DFT results

Formula; Case; Functional; Remark; C_Q (e²qQ/h) of ¹⁷O [MHz]
reduced-density amorphous InGaZnO4 (ρ = 5.24 g cm⁻³); O atom (bonded to 3 Ga at 1.85 to 1.89 Å), melt-quench model no. 8, without defects; r²SCAN with semicore states; "such values missed their lab check; a learned potential made the glass"; 5.77